At the r2SCAN meta-GGA level, magnesium sulfate (MgSO4) (space group #63) (remark: doubtful: two programs disagree under PBEsol) shows an isotropic average of the lattice thermal conductivity tensor at room temperature of 6.038 W/(m K) and a directionally averaged lattice thermal conductivity at room temperature without isotope scattering of 6.079 W/(m K).
According to PET-MAD-S 1.6 (machine-learned potential), ordered Sn0.125Si0.875 (space group #115) (-1.2% isotropic strain within the (001) plane) has an isotropic average of the lattice thermal conductivity tensor at room temperature of 42.65 W/(m K), a phonon thermal conductivity κ_ph in the plane normal to c at room temperature of 51.89 W/(m K), a κ_ph ∥ c at room temperature of 24.15 W/(m K) and a directionally averaged lattice thermal conductivity at room temperature without isotope scattering of 46.87 W/(m K).
At the PET-MAD-S 1.6 (machine-learned potential) level, Al3NPAs (space group #44) (at p = 7.5 GPa) shows an isotropic average of the lattice thermal conductivity tensor at room temperature of 36.30 W/(m K) and a directionally averaged lattice thermal conductivity at room temperature without isotope scattering of 36.30 W/(m K).
As measured, AgInSe2 (I-42d) has a thermal conductivity of 3 W/(m K) (298 K). According to PET-MAD-S 1.6+D3(BJ) (machine-learned potential), chalcopyrite silver indium selenide has an isotropic average of the lattice thermal conductivity tensor at room temperature of 0.474 W/(m K), a phonon thermal conductivity κ_ph in the plane normal to c at room temperature of 0.477 W/(m K), a κ_ph ∥ c at room temperature of 0.468 W/(m K) and a directionally averaged lattice thermal conductivity at room temperature without isotope scattering of 0.475 W/(m K).
At the PET-OMAD-S (machine-learned potential) level, KYTe2 (space group R3m) shows an isotropic average of the lattice thermal conductivity tensor at room temperature of 2.208 W/(m K), a phonon thermal conductivity κ_ph in the plane normal to c at room temperature of 2.658 W/(m K), a κ_ph ∥ c at room temperature of 1.308 W/(m K) and a directionally averaged lattice thermal conductivity at room temperature without isotope scattering of 2.233 W/(m K).
At the r2SCAN meta-GGA level, ordered Cs0.5K0.5NaTe (space group #99) shows an isotropic average of the lattice thermal conductivity tensor at room temperature of 0.659 W/(m K), a phonon thermal conductivity κ_ph in the plane normal to c at room temperature of 0.796 W/(m K), a κ_ph ∥ c at room temperature of 0.386 W/(m K) and a directionally averaged lattice thermal conductivity at room temperature without isotope scattering of 0.660 W/(m K).
At the PET-OMat-S+D3(BJ) (machine-learned potential) level, 1T-hafnium disulfide shows an isotropic average of the lattice thermal conductivity tensor at room temperature of 10.80 W/(m K), a phonon thermal conductivity κ_ph in the plane normal to c at room temperature of 14.88 W/(m K), a κ_ph ∥ c at room temperature of 2.631 W/(m K) and a directionally averaged lattice thermal conductivity at room temperature without isotope scattering of 10.87 W/(m K).
According to r2SCAN meta-GGA, ordered ZnTe0.25Se0.75 (space group #215) has an isotropic average of the lattice thermal conductivity tensor at room temperature of 13.02 W/(m K) and a directionally averaged lattice thermal conductivity at room temperature without isotope scattering of 13.58 W/(m K).
At the PET-OMat-S (machine-learned potential) level, yttrium platinum antimonide (YPtSb) (space group #216) shows an isotropic average of the lattice thermal conductivity tensor at room temperature of 4.380 W/(m K) and a directionally averaged lattice thermal conductivity at room temperature without isotope scattering of 4.395 W/(m K).
At the DFT (PBEsol) level, the tin silicide SnSi2 (space group #119) (remark: doubtful: two programs disagree under PBEsol) shows an isotropic average of the lattice thermal conductivity tensor at room temperature of 39.54 W/(m K), a phonon thermal conductivity κ_ph in the plane normal to c at room temperature of 43.92 W/(m K) and a directionally averaged lattice thermal conductivity at room temperature without isotope scattering of 43.57 W/(m K).
At the r2SCAN meta-GGA level, MgZnO2 (space group R3m) (-1.5% uniaxial strain along [11-20]) shows an isotropic average of the lattice thermal conductivity tensor at room temperature of 44.68 W/(m K), a phonon thermal conductivity κ_ph in the plane normal to c at room temperature of 50.23 W/(m K), a κ_ph ∥ c at room temperature of 33.59 W/(m K) and a directionally averaged lattice thermal conductivity at room temperature without isotope scattering of 48.83 W/(m K).
At the r2SCAN meta-GGA level, ordered Al0.125Ga0.875N (space group #156) shows an isotropic average of the lattice thermal conductivity tensor at room temperature of 136.5 W/(m K), a phonon thermal conductivity κ_ph in the plane normal to c at room temperature of 135.1 W/(m K), a κ_ph ∥ c at room temperature of 139.3 W/(m K) and a directionally averaged lattice thermal conductivity at room temperature without isotope scattering of 147.5 W/(m K).
As measured, SrF2 (Fm-3m) has a thermal conductivity of 8.07 W/(m K) (single crystal, 300 K). According to PET-MAD-S 1.6 (machine-learned potential), cubic strontium fluoride has an isotropic average of the lattice thermal conductivity tensor at room temperature of 9.093 W/(m K) and a directionally averaged lattice thermal conductivity at room temperature without isotope scattering of 9.106 W/(m K).
According to DFT (PBEsol), zinc-blende cadmium oxide (at p = 3 GPa) has an isotropic average of the lattice thermal conductivity tensor at room temperature of 9.511 W/(m K) and a directionally averaged lattice thermal conductivity at room temperature without isotope scattering of 9.756 W/(m K).
According to PET-OMAD-S (machine-learned potential), ordered Sc0.5In0.5N (space group #59) (uniaxial strain ε = -3% along [001]) has an isotropic average of the lattice thermal conductivity tensor at room temperature of 11.81 W/(m K) and a directionally averaged lattice thermal conductivity at room temperature without isotope scattering of 11.82 W/(m K).
At the r2SCAN meta-GGA level, MgCdAs4 (space group P2221) (2 + 2 superlattice) shows an isotropic average of the lattice thermal conductivity tensor at room temperature of 3.561 W/(m K) and a directionally averaged lattice thermal conductivity at room temperature without isotope scattering of 3.590 W/(m K).